First-principles data

We ran r2SCAN meta-GGA on CsK₃Pd₂Cl₈ [Fmmm, no. 69] (remark: doubtful: it includes the strain energy of another functional's geometry) and found that its formation energy referenced to the P4/mmm phases of Cs₂PdCl₄ and K₂PdCl₄ is 7.816 meV atom⁻¹.